| crystal | symmetry | system | method | remark | result |
|---|---|---|---|---|---|
| the reaction ScCp2Cl* → ScCpCl* + (Cp)* on Al/Sc-terminated Al3Sc(111) precovered with 6.9 CH3 per nm² | - | 2.03 nm² cell | rev-vdW-DF2 | the barrier may be far too high, as the path may not begin at the reactant's lowest pose; DFT didn't follow the whole path | breaking Sc-C bond distance at the TS 2.52 Å; abs(ν_imag) at the TS, rigid slab 58 cm⁻¹; net Bader charge on the adsorbate in the activated complex -0.31 e; ZPE correction to the forward barrier -0.03 eV |
| amorphous In-Ga-Zn-O (In:Ga:Zn = 4:1:1) | - | O atom (bonded to 3 In and 1 Zn; 3.18 Å from the defect) at interstitial H (charge -1; as a hydroxyl; nearest metals In at 2.6 Å, In at 2.7 Å, In at 2.7 Å, In at 3.0 Å and In at 3.1 Å) | HSE06 on r²SCAN geometries | such values missed their lab check; a learned potential made the glass; it may ionize in a larger cell; metals trap two of the electrons, and in HSE06 such forms are almost never as stable as charge +1 | C_Q(¹⁷O) 2.61 MHz |
| aluminium nitride | - | substitutional Os on the Al site (OsAl), charge +2, spin 1/2, about Cs symmetry, nucleus: Al with 4 N at 1.85 to 1.98 Å, 2.99 Å from the atom with the most spin, mean of 2 alike | DFT-HSE06 | the isotropic part lacks core polarization | isotropic ²⁷Al HFCC 20.6 MHz; ²⁷Al anisotropic hyperfine constant b (A∥ = a + 2b) 2.51 MHz |
| cadmium(II) telluride | - | interstitial Pt (Pt(i)) | DFT-HSE06 | a lower state may be missing; a further charge may be stable; this method missed its lab check | most positive thermodynamically stable charge state 1 e; lowest stable charge state 0.00 e |
| CuCl2 surface with (001) orientation | - | reaction Cu(Me2amd)* + Cl* + H(Me2amd)(g) → Cu(Me2amd)2* + HCl(g) (Me2amd = N,N'-dimethylacetamidinate) at a top Cu atom (originally bonded to 4 Cl), 1.67 nm² surface cell | HSE06-D3(BJ)//r²SCAN+rVV10 | not checked against measurements; a ligand is more a radical than an anion; a lower magnetic state may exist; a state is an ion pair, not a neutral adsorbed molecule; a state may be metastable; an electron also moves, which the equation doesn't show; its electronic state is in doubt | reaction energy of the ligand uptake step 1.08 eV |
| amorphous In-Ga oxide (In:Ga = 1:5) | - | O atom (bonded to 1 In and 2 Ga; 2.60 Å from the defect) at an O vacancy holding one H (charge -1; as H on metal; the missing O was bonded to 1 In and 2 Ga; nearest metals Ga at 1.7 Å, In at 1.8 Å, Ga at 2.2 Å, Ga at 3.2 Å and Ga at 3.3 Å) | DFT-r2SCAN | such values missed their lab check; a learned potential made the glass; metals trap two of the electrons, and in HSE06 such forms are almost never as stable as charge +1 | C_Q(¹⁷O) 6.12 MHz; electric field gradient asymmetry parameter 0.46 |
| gaseous In2(C4H11OSi)2(CH2SiMe3)4 in the saturated vapor over solid In2(C4H11OSi)2(CH2SiMe3)4 (C4H11OSi has SMILES C[Si](C)(C)C[O-], CH2SiMe3 has SMILES C[Si](C)(C)[CH2-]) | - | molecular crystal, P-1 symmetry, primitive-cell Z = 2, hypothetical structure with the Ga analogue as template | rev-vdW-DF2 | this method missed its lab check on differences between like compounds; melting and decomposition are ignored; this method overstates metal-organics' vapor pressures, on average over tenfold; a very soft mode may overstate the entropy and pressure; this functional's sublimation energies depend on the pseudopotentials | vapour-phase mole fraction at the temperature where the vapour pressure reaches 1 Torr 1 |
| Ti–O scission reaction between H3PO4 and a water-solvated titanium silicate cluster (Ti(OSiH3)2(OH)-OSiH3) | - | 3 additional explicit water molecules, 1 M etchant, alternative to the lowest pathway found, incoming group binds to the metal first | r²SCAN-D4/SMD//B3LYP-D4 | this method missed its lab check; rough, as a constrained structure stands in for a saddle; the metal has fewer neighbors than in many solids, so may react far more easily than its film; the metal may hold too few waters; ωB97M-V's barriers on metals are below measured ones; forms with a further bridge, which can be much lower, were left out | Δ‡G at 25 °C (greatest increase from the reactants or any preceding local minimum) 50.7 kJ/mol |
| elemental rhodium | #225 | randomly distributed Zr_Rh substitutional defects, 2.9 defects per 100 lattice sites | DFT-PBEsol | - | rms displacement u_rms of atoms from their lattice sites 0.04 Å; max. principal strain vs. ideal crystal of equal volume, any cell, ±2 % points 0.1 % |
| Ru(0001), with a quarter layer of O in hcp hollows (2×2) | - | N atom (bonded to H and 2 C, and to Ru of the surface) of intact adsorbed HNEtMe, coverage 0.99 per nm² | r²SCAN ΔSCF on r²SCAN+rVV10 geometries | its lab check passed, but had no case like this | N 1s core-level binding energy (CLBE, Fermi-level reference, aligned to one measured peak) 399.59 eV |
| amorphous In-Ga-Zn-O (In:Ga:Zn = 1:1:2) | - | O atom (neighbours Zn at 1.91 Å (which has 3 O), Ga at 1.92 Å (4 O), In at 2.22 Å (6 O), Zn at 2.30 Å (3 O); 2.72 Å from the defect) at an O vacancy holding one H (charge -1; as H on metal; the missing O was bonded to 1 In and 3 Zn; nearest metals Zn at 1.7 Å, In at 1.8 Å, Zn at 2.2 Å, Zn at 2.5 Å and Zn at 3.5 Å) | HSE06 on r²SCAN geometries | such values missed their lab check; a learned potential made the glass; it may ionize in a larger cell; metals trap two of the electrons, and in HSE06 such forms are almost never as stable as charge +1 | C_Q(¹⁷O) 3.59 MHz; electric field gradient asymmetry parameter 0.37 |
| bare α-Al2O3(1-102) | - | ordered monolayer of the alcohol C12H26O (R-OH → RO* + H*, R = dodecyl, H* on a surface anion) | r²SCAN+rVV10 on rev-vdW-DF2 geometries | this kind of calculation missed its lab check | grafting density σ with the lower energy per molecule (tested at 2.74 and 4.11) 4.11 molecules/nm² |
| amorphous In-Zn-O with In:Zn = 5:1 | - | O atom (bonded to 3 In; 3.87 Å from the defect) at an O vacancy holding two H (charge 0; as two H on metals; the missing O was bonded to 2 In and 1 Zn; nearest metals Zn at 1.9 Å, In at 2.2 Å, In at 2.4 Å, Zn at 3.2 Å and In at 3.4 Å) | DFT-r2SCAN | such values missed their lab check; a learned potential made the glass; the structure isn't a minimum in HSE06 | C_Q(¹⁷O) 3.03 MHz; electric field gradient asymmetry parameter 0.88 |
| thermal ALD of NiAl on Al/Ni-terminated NiAl(110) from Ni(CH2CHCH2)2, then Al(N(CH3)2)3, then H2 | - | doses: 10 Pa for 2 s then 100 Pa for 10 s then 100 Pa for 10 s, with 5 s purges | a mean-field microkinetic model on RPBE//rev-vdW-DF2 (worse than guessing on published processes) | this model missed its lab check; growth from the precursor alone may be false; the model has no sink for the precursor's carbon, so any that stays limits growth; no growth of NiAl, with solid C favoured; that may be false, as this functional puts deposition too far uphill | net per-cycle Al growth at 200 °C 0.00 atoms/nm²; net per-cycle Ni growth at 200 °C 0.00 atoms/nm² |
| HfSiO4 | I41/amd | Fe on Hf's site, charge -1, spin 5/2, about D2d symmetry | r²SCAN on HSE06 geometries | - | total iron spin population 4.25 electrons; total hafnium spin population 0.01 electrons; total oxygen spin population 0.71 electrons; total silicon spin population 0.03 electrons |
| Hf0.5Zr0.5O2:(Mg,Ta) in the polar Pca2₁ phase, on 6.25% and 12.5% of cation sites respectively | - | unstressed, disorder represented by a single Hf13Zr13Ta4Mg2O64 quasirandom cell | r²SCAN+rVV10 | - | effective CN of Mg 6.1; mean bond distance of Mg to its bonded neighbours 2.146 Å; effective CN of O 3.3; mean bond distance of O to its bonded neighbours 2.118 Å |
| a-In-Ga-O (In:Ga = 1:2) containing an Cl_i defect | - | charge -1, as a chloride ion, with Cl bonded to Ga at 2.18 Å | DFT-r2SCAN | a learned potential made the glass | highest harmonic frequency from a partial Hessian of the defect atoms only 348 cm⁻¹; Bader partial charge on that chlorine -0.64 e |
| Ag(111) slab, initially bare, with H surface coverage of 1.2 atoms per square nanometre | - | removal of one surface atom as Ag(g), 0.86 nm² surface cell | r²SCAN+rVV10 | not checked against measurements; an upper bound | E_removal (easiest site found, any ligands from the surface) 3.80 eV |
| Sc2O3 with an amorphous structure | - | one H2 molecule, at one cell's bottleneck, in a ring of 3 Sc and 3 O atoms, centred 1.83 Å from the nearest atom of the undisturbed glass, closest contact H to O 1.87 Å | PBE0-D3(BJ) on r²SCAN+rVV10 geometries | not checked against measurements; a learned potential made the glass; bonds of the glass change; for the intact gas, which may also react with the glass | permeation barrier (highest point on the lowest-barrier path through the glass, relative to the free gas) 1.92 eV; migration barrier from the lowest-energy site to the highest saddle point on the most favorable path through the glass 1.39 eV |
| hydroxylated bixbyite In2O3(111), with 3.4 bridging OH per nm² | - | surface In atom (bonded to 5 O; 1.5 Å below the adsorbate-free surface's top heavy atom) beside the adsorbed product of the step O-H* + GaMe3 → O-GaMe2* + CH4, coverage 0.56 per nm² | PBEsol ΔSCF on r²SCAN+rVV10 geometries | its lab check passed, but had no case like this; its calibration, in a metal, may not carry over; the product may have lower forms | binding energy Eb of the indium 3d5/2 level with respect to the vacuum level of the surface without adsorbates (calibrated to one measured line) 448.67 eV |
| amorphous In-Ga-Zn-O (In:Ga:Zn = 4:2:3) | - | O atom (bonded to 1 In and 2 Ga; 3.19 Å from the defect) at an O vacancy (charge 0; the missing O was bonded to 2 In and 1 Zn; nearest metals In at 1.8 Å, Zn at 2.0 Å, In at 2.1 Å, In at 3.5 Å and Ga at 3.5 Å) | LAK on r²SCAN geometries | such values missed their lab check; a learned potential made the glass | C_Q(¹⁷O) 4.79 MHz |
| (001)-oriented polar orthorhombic Hf0.5Zr0.5O2 (space group Pca2_1) between short-circuited tantalum-terminated TaN(111) electrodes | - | 8 cation planes thick, ordered alloy, rock-salt TaN strained to fit the film, abrupt single-domain model, polarization counted from cubic fluorite, with 1/2 F added for each outermost cation at its top interface, polarized toward the top interface, at the interface that the polarization points away from | r²SCAN+rVV10 | not checked against measurements; an electrode reconstructed | area-normalised count of contacts from film oxygen to electrode tantalum 22.7 per nm²; shortest contact distance between film O and electrode Ta atoms 2.12 Å; average O(film)–Ta(electrode) contact distance 2.18 Å; area-normalised count of contacts from film zirconium to electrode tantalum 13.9 per nm²; shortest contact distance between film Zr and electrode Ta atoms 2.92 Å; average Zr(film)–Ta(electrode) contact distance 3.45 Å |
| amorphous In-Ga-Zn-O (In:Ga:Zn = 2:1:2) | - | O atom (bonded to 2 In and 1 Zn at 1.97 to 2.09 Å), defect-free quenched configuration #6 | DFT-r2SCAN | such values missed their lab check; a learned potential made the glass | C_Q(¹⁷O) 4.30 MHz; electric field gradient asymmetry parameter 0.71 |
| Al4Sb3As | P-43m | F on As's site, an ordered alloy, with the pure elements as reservoirs | DFT-HSE06 | not checked against measurements | defect formation enthalpy with the Fermi energy at midgap -0.89 eV; favoured charge state with the Fermi energy at the middle of the band gap 0.00 e; defect formation energy of the +2 charge state for EF at the valence band edge -1.82 eV; defect formation energy of the 0 charge state for EF at the valence band edge -0.89 eV; defect formation energy of the -2 charge state for EF at the valence band edge 1.51 eV |
| amorphous Si3N4 with 4.3 NH2 and 4.3 NH per nm² | - | band of the symmetric N-H stretch of hydrogen-bonded NH2 bonded to Si (one mode per cell) at the reacting site after the step N-H* + HfCl4 → N-HfCl3* + HCl, 1.2 nm² cell | rev-vdW-DF2 | one small patch, and a learned potential made the glass; the product may have lower forms | avg. bond length (stretching bonds) 1.021 Å |
| clean Ta(110) surface | - | etch step SF6(g) → F (on 2 Ta) + 4 F (each on 3 Ta) + SF (on 4 Ta) (SF6 breaking its S-F bond), 1.23 nm² surface cell | r²SCAN+rVV10 | not checked against measurements | activation barrier relative to the adsorbed state 0.09 eV; ETS relative to the separated reactants -0.14 eV; Eb,rev 16.39 eV; overall activation barrier (maximum energy increase from any state to a subsequent one) 0.09 eV |
| fcc Ir Σ3(112)[1-10] symmetrical tilt grain boundary with Zn solute | - | one segregated atom for every 0.72 nm² of boundary | DFT-PBEsol | only its sign in r2SCAN was checked against measurements | ΔW_sep per solute atom (Rice-Wang), solute at the most stable site of either fracture surface, negative for embrittlement -1.21 eV |
| Ti(CH3)Cl3(ads) on Al3Ti(110) (Al-term., 3.6 CH3CH(CH2)CH3/nm² preadsorbed) | - | surface cell area 1.4 nm² | r²SCAN+rVV10//rev-vdW-DF2 | the same calculation in rev-vdW-DF2 missed its lab check on clean surfaces | adsorption energy E_ads (negative = bound) -0.55 eV |
| the reaction Hf(NH2)F* → Hf(NH2)* + F* on Hf/N-terminated HfN(100) | - | - | RPBE//rev-vdW-DF2 | this method puts whole depositions too far uphill | reaction energy E_rxn, non-interacting separate adsorbates 0.82 eV |
| clean AlSb(110) | - | reaction Ga(CH3)3(g) → Ga(CH3)2* + CH3* (dissociative adsorption; Ga(CH3)2 goes to the Sb atom and CH3 to the Al atom) at two bonded surface atoms (bare Al and bare Sb), 1.61 nm² cell | r²SCAN+rVV10 | this method missed its lab check on barriers; a lower path may exist; no saddle was found | Ea from the start of the path 0.00 eV |
| surface-fluorinated monoclinic HfO2(001) bearing 7.6 bridging fluorine atoms per square nanometer | - | F atom (bonded to C; one of 3 alike) of intact adsorbed CF4, adsorbate coverage of 0.95 per nm² | HSE06 ΔSCF on r²SCAN+rVV10 geometries | its lab check passed, but had no case like this; one of several forms of this termination; the surface is metastable, as it has a lower form | binding energy Eb of the fluorine 1s level with respect to the vacuum level of the surface without adsorbates (calibrated to one measured line) 695.17 eV |
| SiCl4 adsorbed on Si-terminated CoSi2(111) precovered with 9.0 Cl per nm² | - | 1.12 nm² cell | optB88-vdW//rev-vdW-DF2 | the same calculation in rev-vdW-DF2 missed its lab check on clean surfaces; the surface itself rearranges; may include a further rebuilding of the surface | adsorption energy E_ads (negative = bound) -0.48 eV; adsorption energy relative to that on the clean surface (positive = destabilized) 0.03 eV |